Simulation summary

crystal; case; method; remark; result
polar Pca2₁ ZrO2 containing Sr on 3.12% of cation sites together with compensating O-site vacancies on 1.56% of O sites; (001) epitaxial film, +3% biaxial strain, alloy modeled by one Zr31SrO63 SQS, polarization reversal of 32 formula units along the lowest path found without constraints; PBEsol; "not checked against measurements; the path passes a structure below both polar states; its saddle is one of uniform reversal"; polarization reversal barrier 9.3 meV per formula unit
polar Pca2₁ HfO2 containing Dy on 6.25% of cation sites together with compensating O-site vacancies on 1.56% of O sites; zero external stress, single Hf30Dy2O63 SQS cell, lowest-lying free (unconstrained) switching path found, 32-f.u. cell; r2SCAN; not checked against measurements; polarization reversal barrier 55.4 meV per formula unit
N-doped Pca2₁ ZrO2 with N substituting on 3.12% of the anion sublattice and compensating O vacancies on 1.56% of O sites; zero stress, Zr32O61N2 supercell, lowest-energy unconstrained polarization switching path found for 32 formula units; LDA; "not checked against measurements; its saddle is one of uniform reversal"; polarization reversal barrier 23.7 meV per formula unit
orthorhombic Pca2_1 ZrO2 with Y and Ge on 6.25% and 3.12% of the cation sites and compensating V_O on 1.56% of the O sites; 0 GPa, one Zr29Y2GeO63 quasirandom supercell, spatially uniform +P to −P switching, cross-plane oxygen motion through Pbcm; LDA; not checked against measurements; "polarization reversal barrier 122.9 meV per formula unit; ΔE(reversed − initial), same dopant site occupancy 6.0 meV per formula unit; Ps = ΔP/2 along the c axis 70.1 μC/cm2"
GaN (wurtzite), Zn content 25% and Ti content 25% of cation sites; zero stress, single Ga24Zn12Ti12N48 SQS, homogeneous polarization switching via the nonpolar h-BN-like phase; HSE06 on r²SCAN+rVV10 geometries; not checked against measurements; polarization reversal barrier 236.7 meV per formula unit
polar orthorhombic (Pca21) ZrO2 with La on 3.12% of the cation sites and Nb on 3.12% of the cation sites; at zero stress, one Zr30LaNbO64 SQS realization, spatially uniform switching, roles of polar and spacer layers exchanged; HSE06 on r²SCAN+rVV10 geometries; "not checked against measurements; the band's highest image may be no saddle; may be too low, as this method's own top may lie elsewhere; another path to the same state is lower"; polarization reversal barrier 39.1 meV per formula unit
polar Pca2₁ ZrO2 containing Fe on 6.25% of cation sites together with compensating O-site vacancies on 1.56% of O sites; zero external stress, single Zr30Fe2O63 SQS cell, concerted ferroelectric switching via tetragonal geometry; HSE06 on r²SCAN+rVV10 geometries; not checked against measurements; polarization reversal barrier 31.5 meV per formula unit
Yb-substituted wurtzite AlN (25% cation-site substitution); zero stress, single Al36Yb12N48 SQS, homogeneous polarization switching via the nonpolar h-BN-like phase; LDA; not checked against measurements; "polarization reversal barrier 162.1 meV per formula unit; ΔE(reversed − initial), same dopant site occupancy 7.9 meV per formula unit; Ps = ΔP/2 along the c axis 114.4 μC/cm2"
polar orthorhombic (Pca21) ZrO2 with Y on 12.5% of the cation sites, Ce on 6.25% of the cation sites and compensating vacancies on 3.12% of the O sites; stress-free, one quasi-random Zr26Y4Ce2O62 cell, uniform polarization reversal through the tetragonal structure; HSE06 on r²SCAN+rVV10 geometries; "not checked against measurements; the polar phase is strongly distorted; includes an atom's hop to another site; the path passes a structure below both polar states"; polarization reversal barrier 9.3 meV per formula unit
Y-substituted wurtzite GaN (8.33% cation-site substitution); (0001) film, +2% biaxial strain, Ga44Y4N48 SQS cell, homogeneous polarization switching via the h-BN-like structure; r²SCAN+rVV10; not checked against measurements; "polarization reversal barrier 416.5 meV per formula unit; ΔE(reversed − initial), same dopant site occupancy 0.3 meV per formula unit"
orthorhombic Pca2_1 Hf0.5Zr0.5O2 with Ga and Sc on 3.12% and 3.12% of the cation sites and compensating V_O on 1.56% of the O sites; 0 GPa, one Hf15Zr15GaScO63 quasirandom supercell, spatially uniform +P to −P switching, cross-plane oxygen motion through Pbcm; r2SCAN; not checked against measurements; "polarization reversal barrier 147.6 meV per formula unit; ΔE(reversed − initial), same dopant site occupancy 0.1 meV per formula unit; Ps = ΔP/2 along the c axis 69.4 μC/cm2"
Ga-substituted wurtzite Al0.75Sc0.25N (16.7% cation-site substitution); (0001) film, -2% biaxial strain, Al28Sc12Ga8N48 SQS cell, homogeneous polarization switching via the h-BN-like structure; HSE06 on r²SCAN+rVV10 geometries; not checked against measurements; polarization reversal barrier 482.1 meV per formula unit
polar orthorhombic (Pca21) ZrO2 with Ge on 6.25% of the cation sites; (111) film at 0% biaxial strain, one quasi-random Zr30Ge2O64 cell, lowest unconstrained path found for polarization reversal in 32 formula units; PBEsol; "not checked against measurements; the path passes a structure below both polar states"; polarization reversal barrier 9.2 meV per formula unit
polar Pca2₁ ZrO2 containing Ba on 3.12% of cation sites together with compensating O-site vacancies on 1.56% of O sites; film orientation (001), biaxial strain +2%, one Zr31BaO63 SQS, switching path: uniform, via tetragonal; HSE06 on r²SCAN+rVV10 geometries; "not checked against measurements; the tetragonal structure is no minimum here, so the path may pass by others"; polarization reversal barrier 28.1 meV per formula unit
polar Pca2₁ HfO2 containing Ba on 3.12% of cation sites together with compensating O-site vacancies on 1.56% of O sites; (111) film, -2% biaxial strain, Hf31BaO63 SQS cell, homogeneous polarization switching with polar and spacer layers interchanged; HSE06 on r²SCAN+rVV10 geometries; not checked against measurements; polarization reversal barrier 50.5 meV per formula unit
polar orthorhombic HfO2 (space group Pca2_1) with 6.25% of the cations replaced by Ta and 3.12% of the anions replaced by N; zero external stress, single Hf30Ta2O62N2 SQS cell, concerted ferroelectric switching via tetragonal geometry; HSE06 on r²SCAN+rVV10 geometries; "not checked against measurements; the tetragonal structure is distorted"; polarization reversal barrier 74.4 meV per formula unit